DFT results

- ordered Ga0.75Al0.25N in P-43m, +3% equibiaxial strain in (110), other strain components zero: DFT (LDA) energy relative to the unstrained structure 28.42 meV per atom, mean in-plane stress (negative in compression) 13.29 GPa